Calculated properties

Compound  Symmetry  Case  Functional  Remark  Result
tetragonal ordered Mg0.5Zn0.5Hf0.5Zr0.5  P4mm  -  HSE06  doubtful: it includes the strain energy of another functional's geometry  formation energy from the elements -0.09 eV atom⁻¹
RbBeI3  C2/m  (001) surface, 18.0 Å film  MS1  doubtful: it includes the strain energy of another functional's geometry  E_surf 0.04 J/m²
RuNiCu2Al4  Amm2  Cd substituting for Al (site 1 of 2), 1 in 16  optB88-vdW  doubtful: it includes the strain energy of another functional's geometry  substitution energy E_sub 1.40 eV
trigonal Br3ClH2Sc2  P3m1  -  HSE06+D3  -  a-axis lattice constant 3.556 angstrom; cell length c 13.95 angstrom
tetragonal ordered Sc0.5In0.5N  P-4m2  F_{i} (q = 0) center, supercell size: 32 atoms, reference: pure elements  PBEsol  -  defect formation enthalpy ΔH_f -0.97 eV
TaNbMoRh  F-43m  -  LAK  -  density of states within about 0.4 eV of the Fermi energy 0.826 states/eV per atom
TiSnSb  Fddd  -  PBEsol  -  calculated band gap 0.00 eV
tetragonal AuMg2Rh  P4/mmm  V_{Rh} (q = 0) center, supercell size: 32 atoms, reference: pure elements  PET-OMAD-S (machine-learned potential)  -  defect formation enthalpy ΔH_f 1.25 eV
MgHg2STe2  Cm  neutral Hg vacancy (next to 2 S and 2 Te), 36-atom cell, from the pure elements  PBEsol  -  defect formation enthalpy ΔH_f 1.51 eV
hexagonal C2MgZr3  P63/mmc  Mg_{Zr} (q = 0) center (6-fold site), calculated in a cell of 36 atoms  HSE06  -  density of states within about 0.4 eV of the Fermi energy 0.444 states/eV per atom
orthorhombic CaN2Si  Pna21  O_{N} center (site 1 of 2), sublattice concentration 1/16  PBEsol  -  substitution energy E_sub -0.78 eV
AgCuW  -  slab model of the (100) surface, ~11 Å thick  HSE06  -  workfunction 4.37 eV
tetragonal Ga4Mn5V  P4/mmm  -  PBEsol  -  a-axis lattice constant 2.829 angstrom; cell length c 15.43 angstrom; mass per unit volume 8.133 g/cm^3; avg. NN distance r_NN 2.511 angstrom; closest atom–atom distance 2.421 angstrom
Hf3CN2  P4/mmm  -  r2SCAN  -  a-axis lattice constant 3.226 angstrom; cell length c 13.71 angstrom
Ba4Zn2Bi3Sb  Cm  -  HSE06  -  formation energy from the elements -0.90 eV atom⁻¹
Y4InSe3  I4/mmm  (100) surface, 8.7 Å film  r2SCAN+rVV10  -  calculated band gap 0.00 eV
tetragonal AgO2Sr  P4/mmm  V_{Sr} (q = 0) center, calculated in a cell of 32 atoms  r2SCAN  -  average outward displacement of the defect's nearest neighbors 0.173 angstrom; maximum atomic displacement in the host lattice 0.193 angstrom
W2SSe2Te  P3m1  neutral Se-on-W antisite (next to 3 S and 3 Se), 24-atom cell, from the pure elements  LDA  doubtful: it includes the strain energy of another functional's geometry  defect formation enthalpy ΔH_f 4.51 eV
Ni5Si  -  slab model of the (010) surface, thickness ~11 Å, Pt replacing the outermost Ni atoms  HSE12s  -  calculated band gap 0.00 eV
Hf6CoPd2  Amm2  -  HSEsol  -  density of states within about 0.2 eV of the Fermi energy 0.797 states/eV per atom
(001) orthorhombic PtV11 surface  Immm  film 18.7 angstroms in thickness  PBEsol  -  density of states within about 0.2 eV of the Fermi energy 1.163 states/eV per atom
monoclinic Nb3O10V  Pm  -  rVV10  -  formation energy from the elements -2.73 eV atom⁻¹
orthorhombic Au5Hf  Cmmm  -  r2SCAN  -  density of states within about 0.2 eV of the Fermi energy 0.413 states/eV per atom
monoclinic Al2MgS2Se2  C2  -  HSE06  -  G_H 21.66 GPa; VRH-averaged elastic modulus E 55.59 GPa; mixing energy relative to MgAl2Se4 and MgAl2S4 in the I-42m structure 2.708 meV per atom; Poisson's ratio (Hill) 0.283; longitudinal wave speed c_L in a polycrystal 4.865 km/s; shear sound speed (polycrystalline) 2.675 km/s